Computed values

| Formula | Space group | System | Functional | Result |
|---|---|---|---|---|
| potassium thallium vanadium selenide K2TlVSe4 | I-42m | at 1 GPa | r²SCAN | lattice parameter a 7.805 angstrom; cell length c 7.675 angstrom; density 4.614 g/cm^3; average distance from each atom to its closest neighbor 2.617 angstrom; shortest K–neighbor distance in the first coordination shell 3.226 angstrom; longest K–neighbour distance in the first coordination sphere 3.226 angstrom |
| CdHgSeTe3Zn2 | Cm | -1% biaxial strain in the (001) plane | PET-OMAD-S+D3(BJ) (machine-learned potential) | strain energy 0.826 meV atom⁻¹; mean in-plane stress σ_∥ (positive = tensile) -0.474 GPa |